First-principles data

In$_{2}$BP$_{3}$ (I$\bar{4}$m2), -1.5% biaxial strain in the (001) plane
functional: HSE06
theoretical bandgap: 1.1 eV

AuCu4Ag (F-43m)
functional: r2SCAN
theoretical bandgap: 0.0 eV

InGaAl2N4 (Pmm2)
functional: HSE06
theoretical bandgap: 3.0 eV

BaPtTeO$_{6}$ (P312)
functional: GW (G₀W₀@HSE06)
theoretical bandgap: 4.9 eV

CaInPd$_{2}$ intermetallic (P4/mmm)
functional: HSE12
theoretical bandgap: 0.0 eV

SnCd₂SiSb₄ (I-42m, No. 121)
functional: HSE06
theoretical bandgap: 0.0 eV

TaNO (I41md)
functional: r2SCAN
theoretical bandgap: 1.9 eV
measured: TaNO (P21/c): band gap 2.5 eV (approximate value)

TiCr$_{5}$ intermetallic (C2/m), -0.8% biaxial strain in the (010) plane
functional: WC
theoretical bandgap: 0.0 eV